Calculated properties

## zinc-blende mercuric selenide(110), 13.0 Å thick layer
HSE results
calculated VBM–CBM gap: 0.96 eV
experiment: bulk HgSe (F-43m): band gap 0.0 eV (zero-gap material)

## theta-aluminium oxide
revPBE results
calculated widest gap in the density of states around EF: 4.562 eV
calculated energy gap between occupied and unoccupied states: 4.562 eV
experiment: band gap 7.4 eV (θ)